DFT results

Within DFT (r2SCAN), AuGeP₂ (space group I-42d) is found to have a Drude plasma energy ħΩ_p of 3.90 eV, an rms Fermi velocity ⟨v_F²⟩^(1/2) of 4.92 ×10⁵ m/s, a λ × ρ0 of 18.2 ×10⁻¹⁶ Ω m², a ħω_p,min of 3.86 eV, a highest plasma frequency ωp in any direction of 3.98 eV and a ρλ product along the best axis of 18.0 ×10⁻¹⁶ Ω m².
Within DFT (r2SCAN), La2Rh3PtP4 (space group P-4m2) is found to have a Drude plasma energy ħΩ_p of 3.34 eV, an rms Fermi velocity ⟨v_F²⟩^(1/2) of 4.04 ×10⁵ m/s, a λ × ρ0 of 20.1 ×10⁻¹⁶ Ω m², a ħω_p,min of 1.82 eV, a highest plasma frequency ωp in any direction of 3.89 eV and a ρλ product along the best axis of 15.0 ×10⁻¹⁶ Ω m².